| Formula | Symmetry | System | Functional | Ionization energy [eV] |
|---|---|---|---|---|
| CsCuBr$_{3}$ (cesium copper tribromide) | C222$_{1}$, no. 20 | (001) surface, outermost layer Br, subsurface Cu, from the bulk band edges | HSE06 | 7.7 |
| alpha-calcium zinc phosphate | - | (100) surface, outermost layer 3 O, subsurface ZnO, from the bulk band edges | HSE06 | 8.9 |
| Cu$_{2}$InBSe$_{4}$ | I$\bar{4}$, no. 82 | (101) surface, outermost layer Cu, subsurface Se, from the bulk band edges | HSE06 | 5.6 |
| LiSrBS$_{3}$ | Pnma, no. 62 | (100) surface, outermost layer a half-occupied layer of Li, subsurface S, from the bulk band edges | HSE06 | 5.9 |
| Sr$_{4}$RuO$_{6}$ | R$\bar{3}$c, no. 167 | (01$\bar{1}$2) surface, outermost layer O, subsurface Sr, from the bulk band edges | r²SCAN | 3.9 |
| C$_{8}$H$_{8}$BF$_{2}$LiN$_{2}$O$_{4}$ | P2$_{1}$/m, no. 11 | (010) surface, outermost layer N (out of ON), subsurface C, 2 H, C, C, 2 H, 2 H, C, C, 2 H, C, ON, O, C, LiBF$_{2}$, C, O, ON, C, 2 H, C, C, 2 H, 2 H, C, C, 2 H, C, ON and O, from the bulk band edges | r²SCAN+rVV10 | 7.8 |
| KH | Fm-3m | (110) surface, ending in half a plane of KH over KH, from the bulk band edges | HSE06 | 4.6 |